Computed values

* the coincidence interface of B20 CoSi(001) with two sheets of graphene, matched at 4:15 surface cells, rotated by 15°, graphene strained by 0.8% and -3%: RPBE+D4 (remark: the same calculation in r2SCAN missed its lab check; an idealized interface; the interface was relaxed in a higher electronic state; its electronic or magnetic state is unsure) thermodynamic work of adhesion 0.57 J/m2
* clean molybdenum (110) surface, ordered monolayer of the thiol C10H5F17S (R-SH → RS* + ½ H2, R = 1H,1H,2H,2H-perfluorodecyl), 3.58 molecules per nm², 1 per cell: BEEF-vdW on rev-vdW-DF2 geometries (remark: not checked against measurements) ΔE_rxn per molecule (vs uncoated surface + gas, negative if favourable) -2.93 eV, work function of the bare surface 4.79 eV
* loss of one H atom from adsorbed CH3CNHCH3 to the Ir(111) surface, leaving CH3CNHCH2* and H*: optB88-vdW//rev-vdW-DF2 (remark: not checked against measurements) reaction energy at infinite separation of the adsorbed species -0.13 eV
* 4H-SiC [P63mc, #186], point defect Al_C, on the 2b site with 4 Si neighbours at a mean 1.88 Å: DD-RSH-CAM (remark: this charge state isn't settled) nearest-neighbour Al–Si distance, charge state +2 2.28 angstrom, Al dopant offset from the lattice site at q = +2 0.01 angstrom, nearest-neighbour Al–Si distance, charge state +1 2.20 angstrom, Al dopant offset from the lattice site at q = +1 0.06 angstrom, nearest-neighbour Al–Si distance, charge state -1 2.18 angstrom, Al dopant offset from the lattice site at q = -1 0.01 angstrom
* an isolated pair of neutral N and Nb atoms, lowest electronic state found, the interaction energy over the bare nuclei's repulsion: scalar-relativistic r2SCAN (remark: not checked against measurements) φ(r = 0.45 Å) 0.0886, φ(r = 0.5 Å) 0.0732, φ(r = 0.6 Å) 0.0505, φ(r = 0.7 Å) 0.0339, φ(r = 0.8 Å) 0.0218, φ(r = 0.9 Å) 0.0135
* polar Pca2₁ Hf0.5Zr0.5O2 containing La on 6.25% of cation sites together with compensating O-site vacancies on 1.56% of O sites, (111) film at -1% biaxial strain, one quasi-random Hf15Zr15La2O63 cell, single domain, axis 1 the long one and 3 along the polarization as counted from fluorite: r2SCAN+rVV10 (remark: not checked against measurements) elastic stiffness coefficient c11 (Voigt notation) 380 GPa, elastic stiffness coefficient c22 (Voigt notation) 368 GPa, elastic stiffness coefficient c33 (Voigt notation) 369 GPa, elastic stiffness coefficient c23 (Voigt notation) 127 GPa, elastic stiffness coefficient c13 (Voigt notation) 122 GPa, elastic stiffness coefficient c12 (Voigt notation) 153 GPa
* HCl/TiO2(110) (rutile, 0.9 molecules nm⁻² adsorbed on the clean surface), 1.15 nm² cell: r2SCAN+rVV10 (remark: sensitive to the slab's thickness) initial-state mean Bader charge of the surface oxygen atoms that go on to bond 1 added H -1.04 e, Q_Bader (mean, after modification) of surface O bonded to 1 added H -1.24 e, mean O–Ti back-bond length before modification, for back bonds that stay intact, surface O bonded to 1 of the added H 1.818 angstrom, mean O–Ti back-bond length after modification, intact back bonds of surface O bonded to 1 added H 2.006 angstrom
* underdense amorphous InGaZnO4 of density 4.75 g/cm³, Ga atom (bonded to 4 O; 3.39 Å from the defect) at an O vacancy holding two H (charge 0; as two H on metals; the missing O was bonded to 1 Ga and 2 Zn; nearest metals Ga at 1.8 Å, Zn at 2.0 Å, Zn at 2.8 Å, In at 2.9 Å and Ga at 3.7 Å): r²SCAN (remark: not checked against measurements; a learned potential made the glass; with the core hole its sign may differ) initial-state gallium 1s core-electron binding energy minus its mean value in the film without defects 0.38 eV, initial-state Ga 1s core-level binding energy shift relative to the same atom in the defect-free structure -0.28 eV
* Cu2SrSi2 [I4/mmm, #139], averaged over orientations, single crystal with fully diffuse surfaces: PBEsol + a Boltzmann size-effect model (remark: not checked against measurements; its bulk resistivity comes from a calculation that missed its lab check) resistivity of a 5 nm wide square wire at 295 K 34.0 uOhm cm, resistivity of a 10 nm wide square wire at 295 K 21.8 uOhm cm, resistivity of a 20 nm wide square wire at 295 K 15.6 uOhm cm, resistivity of a 50 nm wide square wire at 295 K 11.9 uOhm cm
* Al7GaN8 [Cm, #8], point defect Sb_Ga, an ordered alloy: DD-RSH-CAM (+2/0) charge transition level above the VBM 3.84 eV, (+2/0) charge transition level below the CBM 2.15 eV
* (100)-oriented orthorhombic Hf0.5Zr0.5O2 on amorphous SiO2, O atom (bonded to 1 Si at 1.62 Å and 1 Zr at 2.06 Å with an angle of 120°; 2.5 Å from the defect's centre; 0.5 Å into the amorphous SiO2 from the interface) at an O vacancy (charge 0; 1.8 Å into the orthorhombic Hf0.5Zr0.5O2 from the interface) in a stack: HSE06 ΔSCF (remark: atoms' shifts narrowly missed their lab check; one small model of the interface; the alloy is an ordered stand-in; includes this model's interface dipole) core-level O 1s binding-energy shift (relative to the mean line inside the orthorhombic Hf0.5Zr0.5O2 without the defect) -0.57 eV
* protolysis reaction ScCl3(g) + (CH3)2NNH2(g) → Sc(CH3N(CH3)NH)Cl2(g) + HCl(g): ωB97M-V//ωB97X-D3(BJ) (remark: this method missed its lab check on transition metals' reaction enthalpies) 298 K reaction enthalpy 11.1 kJ mol⁻¹, molar Gibbs energy change on reaction at 100 °C and a pressure of 1 bar 19.8 kJ mol⁻¹, molar Gibbs energy change on reaction at 200 °C and a pressure of 1 bar 22.2 kJ mol⁻¹, molar Gibbs energy change on reaction at 300 °C and a pressure of 1 bar 24.5 kJ mol⁻¹, molar Gibbs energy change on reaction at 400 °C and a pressure of 1 bar 26.6 kJ mol⁻¹
* AlTiN2 [I41/amd, #141], diffusion of N-site Ru via N vacancies, an ordered alloy: optB86b-vdW on r2SCAN geometries (remark: not checked against measurements) binding energy of the solute–vacancy pair (positive values mean binding) 1.16 eV
* SiO2 on the polar faces of 4H-SiC (model 3), Si atom (bonded to 3 O at 1.67 to 1.78 Å and 2 C at 1.95 to 2.09 Å; bonded to the added C; 1.2 Å into the amorphous SiO2 from the interface at the C face (000-1) of 4H-SiC) at interstitial C (charge -1; spin moment 1 μB; 0.4 Å into the amorphous SiO2 from the interface at the C face (000-1) of 4H-SiC) in a stack: PBEsol ΔSCF on HSE06 geometries (remark: atoms' shifts narrowly missed their lab check; one small model of the interface; a lower structure may be missing; the frozen core made Si's shifts 12% too large in test molecules; includes this model's interface dipole; not converged with the cell's size) Si 2p ΔBE (initial-state part, ref. mean BE inside 4H-SiC without the defect) 0.10 eV
* V_O with 2 added H near the a-Al2O3/a-In3GaZn2O8 interface, 0.4 Å into the amorphous Al2O3 from interface 2: HISS (remark: one site in one model; a nearby site is lower; a lower state of another sort isn't counted; includes a wider rearrangement of the stack; a lower structure may be missing; the passivant doesn't stay bonded at the defect; the defect moves or rebonds away from this site; its depth differs with its charge; not checked against measurements) binding energy of 2 H relative to free atoms (positive = bound), with the Fermi level at the valence band maximum of amorphous In3GaZn2O8 9.89 eV, E_bind(2 H) referenced to free atoms, positive for binding, at EF = midgap of a-In3GaZn2O8 6.71 eV
* ZrPbO3 [Pbam, #55], point defect Gd_Zr, in the growth that favours it most, with chemical potentials relative to the elements of -7.91 eV for Gd and -9.04 eV for Zr: r2SCAN with HSE06 band edges (remark: the guest's 4f shell is frozen; not checked against measurements) formation energy E_f of the defect with charge -1 for a Fermi level at the top of the valence band 2.14 eV, formation energy for EF in the middle of the band gap 0.22 eV
* NiNbP2 [Pnma, #62], r2SCAN structure, axes b < a < c: HSE06 + Boltzmann transport with a constant mean free path (remark: the same calculation in r2SCAN missed its lab check) ordinary RH (B ∥ a, B → 0, 295 K) 10.9 ×10⁻¹⁰ m³/C, ordinary RH at 295 K (H ∥ b, low-field limit, negative if electron-like) 3.36 ×10⁻¹⁰ m³/C, low-field ordinary Hall coefficient RH at 295 K for B ∥ c 1.68 ×10⁻¹⁰ m³/C, orientation-averaged normal Hall coefficient at 295 K (low field, negative for n-type conduction) 5.30 ×10⁻¹⁰ m³/C
* amorphous In-Ga-Zn-O (In:Ga:Zn = 2:2:1), Zn atom (bonded to 6 O at 1.99 to 2.37 Å), defect-free, quenched sample 3: r²SCAN (remark: such values missed their lab check; a learned potential made the glass) zinc-67 quadrupolar coupling C_Q 18.9 MHz, EFG asymmetry parameter η 0.49
* second transition state in the aqueous cleavage of the Si-Si bond of SiHF2-SiH3 (a cluster model of silicon) by water, 3 further explicit waters, in pure water, associative path; at this point: Si-Si breaks and 3 H transfers: B3LYP-D4/C-PCM Si-Si bond distance (bond to the leaving group) 3.105 angstrom, abs(ν_imag) 100 cm-1
* Si, Zn_Si–As_Si pair, charge 0, spin 1/2, about Cs symmetry, nucleus: Si with 1 Zn at 2.34 Å and 3 Si at 2.34 Å, 3.96 Å from the atom with the most spin: HSE (remark: rough, as it's sensitive to the k-mesh; the isotropic part lacks core polarization) smallest-magnitude principal value of the ²⁹Si hyperfine tensor 8.91 MHz, intermediate-magnitude principal value of the ²⁹Si hyperfine tensor 11.8 MHz, largest-magnitude principal component of A(²⁹Si) 12.4 MHz
* isolated system of one neutral chlorine atom and one neutral selenium atom, lowest electronic state found, spin-unrestricted: scalar-relativistic Hartree-Fock (remark: unlike r2SCAN's) number of spin-up minus spin-down electrons with the atoms 0.3 Å apart 1
* isolated system of one neutral sodium atom and one neutral potassium atom, lowest electronic state found, classical scattering by the repulsive part of the potential, by centre-of-mass energy: scalar-relativistic PBE0 (remark: not checked against measurements) transport cross section at 100 eV 2.93 Å², transport cross section at 300 eV 1.48 Å², transport cross section at 1000 eV 0.682 Å², transport cross section at 3000 eV 0.277 Å²
* pristine Pt(111), reaction HfCp2Cl2 → Hf(C5H5)2Cl* + Cl* (HfCp2Cl2 = dichlorobis(cyclopentadienyl)hafnium), 1.07 nm² cell: r2SCAN+rVV10 (remark: this method missed its lab check on barriers; a lower, reacted state exists; its electronic state is in doubt; the saddle covers only part of the step; the saddle may be that of another motion) surface reaction barrier starting from the adsorbed state 0.25 eV
* surface reaction CH3NH(ad) → CH3(ad) + NH(ad) on Si-terminated MoSi2(10-11) (hexagonal phase): optB88-vdW//rev-vdW-DF2 (remark: the same calculation in rev-vdW-DF2 missed its lab check) activation energy from the adsorbed reactant 2.26 eV